Calculated properties

Q: What does MACE-MPA-0 (machine-learned potential) give for PtNiRh8Hf6 (space group I4/mmm)?
A: The formation energy from the elements is -0.80 eV atom⁻¹.

Task: estimate the PBEsol result for a (100)-oriented surface of AlPt2ScCa (space group I-4m2) (6.2 Å slab).
Answer: electron work function 3.61 eV

Task: estimate the r2SCAN result for a (11-20)-oriented surface of AlGa4PSb4 (space group R3m) (4.2 Å slab).
Answer: conduction band minimum below the vacuum level 3.75 eV

Task: estimate the AM05 result for a (100)-oriented surface of Sn2Nb (space group I4/mmm) (7.3 Å slab) (remark: doubtful: it includes the strain energy of another functional's geometry).
Answer: surface formation energy 1.60 J/m2

Task: estimate the r2SCAN result for Sc on the Ti site (site 1 of 3) in Pd4RhTi5 (space group P4/mmm) (substitution level 1/20).
Answer: density of electronic states g(E) within roughly 0.4 eV on either side of the Fermi level 1.152 states/eV per atom

Task: estimate the r2SCAN result for La2AgGa10 (space group C2/m).
Answer: density of electronic states g(E) within roughly 0.4 eV on either side of the Fermi level 0.276 states/eV per atom

Task: estimate the r2SCAN result for a neutral F vacancy in LiSrCrF6 (space group P312) (27-atom cell).
Answer: net spin magnetization integrated over the cell 10 μ_B

Task: estimate the r2SCAN result for the (010) surface of In2F3 (space group C2/m) (6.5 Å film).
Answer: conduction band minimum below the vacuum level 3.91 eV

Q: What does vdW-DF-cx give for the neutral Zn vacancy (site 4 of 4) in Zn8Ag4La (space group C2/m) (26-atom simulation cell, with respect to the elemental phases) (remark: doubtful: it includes the strain energy of another functional's geometry)?
A: The formation energy E_f is 0.74 eV.

Q: What does EV93 give for a 2D sheet of stannous oxide (SnO) (space group Pca21) (1 ML)?
A: The hole effective mass m_h* harmonically averaged over directions is 0.977 m0.

Task: estimate the r2SCAN result for the neutral Co vacancy in Cu3Co3Te8 (space group R-3m) (28 atoms/cell).
Answer: density of electronic states g(E) within roughly 0.4 eV on either side of the Fermi level 0.501 states/eV per atom

Task: estimate the r2SCAN result for SnHg3Se4 (space group I-42m).
Answer: atomic volume 31.7 Å3/atom

Q: What does HISS give for Zn3Co2Sc3 (space group P31m) (remark: doubtful: it relaxed to a cell whose proportions differ from the given one's by over 8%)?
A: The density of electronic states g(E) within roughly 0.4 eV on either side of the Fermi level is 0.410 states/eV per atom.

Q: What does EV93 give for PdCaO3 (space group P6322) (remark: doubtful)?
A: The hole effective mass m_h* harmonically averaged over directions is 3.078 m0.

Task: estimate the r2SCAN result for BeHg2Te3 (space group P1).
Answer: calculated largest gap near E_F 0.397 eV and calculated electronic gap between occupied and empty levels 0.397 eV

Task: estimate the PBEsol result for the (110) surface of TiNi2Ga (space group P4/mmm) (6.4 Å film).
Answer: surface formation energy 1.50 J/m2